Computed values

Q: What does vdW-DF-C09 give for Cs2ScAgCl6 [P4/mmm] (P4/mmm order with 67% unlike pairs)?
A: The ΔE relative to the Fm-3m configuration is 24.80 meV/atom.

Q: What does RPBE+D3 give for Cs2AgBiBr6 (caesium silver bismuth bromide) [No. 123] (P4/mmm-ordered, unlike-pair fraction 33%) (remark: doubtful: it includes the strain energy of another functional's geometry)?
A: The ΔE relative to the Fm-3m configuration is 70.14 meV/atom.